DFT results

gas-phase dissociative electron attachment e⁻ + TiF4(NMe3) → TiF3(NMe3)⁻ + F / ωB97M-V//ωB97X-D3(BJ) (remark: not checked against measurements; a ground state's spin is unsure; spin-contaminated) / thermochemical reaction threshold ΔE(0 K) 5.28 eV
dissociation of an isolated RuCl2Br molecule into RuClBr and Cl⁻ upon capture of a free electron / CCSD(T)//ωB97X-D3(BJ) (remark: not checked against measurements) / thermochemical reaction threshold ΔE(0 K) -1.08 eV
CFBr2⁺ + H + 2e⁻ channel in electron ionization of gaseous CHFBr2 / B2GP-PLYP-D3(BJ)//ωB97X-D3(BJ) (remark: this method's mean absolute error is over its lab check's limit) / thermochemical reaction threshold ΔE(0 K) 11.98 eV
gas-phase dissociative electron attachment e⁻ + InMe(NMe3) → In(NMe3) + CH3⁻ / B2GP-PLYP-D3(BJ)//ωB97X-D3(BJ) (remark: not checked against measurements) / thermochemical reaction threshold ΔE(0 K) 2.28 eV
gas-phase ion-pair formation e⁻ + Ru(CO)4(SMe2) → Ru(CO)4⁻ + Me2S⁺ + e⁻ / ωB97M-V//ωB97X-D3(BJ) (remark: not checked against measurements) / thermochemical reaction threshold ΔE(0 K) 7.93 eV
gas-phase electron-impact dissociative ionization e + CoF(NH2) → CoF⁺ + NH2 + 2e / B2GP-PLYP-D3(BJ)//ωB97X-D3(BJ) (remark: not checked against measurements) / thermochemical reaction threshold ΔE(0 K) 12.15 eV
the gas-phase dissociative ionization e⁻ + SrH → Sr + H⁺ + 2 e⁻ / B2GP-PLYP-D3(BJ)//ωB97X-D3(BJ) (remark: not checked against measurements) / thermochemical reaction threshold ΔE(0 K) 15.16 eV
gas-phase ion-pair formation e⁻ + MoCl3(OEt) → MoCl2(OEt)⁺ + Cl⁻ + e⁻ / B2GP-PLYP-D3(BJ)//ωB97X-D3(BJ) (remark: not checked against measurements) / thermochemical reaction threshold ΔE(0 K) 7.67 eV
reaction Nb(NH2)3(g) + e⁻ → Nb(NH2)2⁻(g) + NH2(g) / ωB97M-V//ωB97X-D3(BJ) (remark: not checked against measurements) / thermochemical reaction threshold ΔE(0 K) 3.45 eV
gas-phase dissociative ionization e⁻ + AcOEt → CH3CHOC(O)CH3 + H⁺ + 2 e⁻, parent molecule: ethyl acetate / r²SCAN-D4//ωB97X-D3(BJ) / thermochemical reaction threshold ΔE(0 K) 17.47 eV
gas-phase dissociative electron attachment e⁻ + SiMe3(OPh) → SiMe3 + OPh⁻ / ωB97M-V//ωB97X-D3(BJ) (remark: not checked against measurements) / thermochemical reaction threshold ΔE(0 K) 2.21 eV
gas-phase electron-impact dissociative ionization Nb(SH) + e⁻ → Nb⁺ + SH + 2e⁻ / CCSD(T)//ωB97X-D3(BJ) (remark: not checked against measurements; an atom's spin-orbit lowering may be too small) / thermochemical reaction threshold ΔE(0 K) 10.33 eV